1. ScTaS4 (P2/m), sheet, 3 layers: r2SCAN+D3(BJ) energy of cleavage 0.39 J m⁻²
2. La4CoSb2 (Cmmm): SevenNet-0 (machine-learned potential) (remark: doubtful: it relaxed to a cell whose proportions differ from the given one's by over 8%) enthalpy of formation -0.70 eV/atom